Computed values

SevenNet-0 (machine-learned potential) gives Mn4Co8PbSb3 (Pm-3m) a B0 of 184 GPa.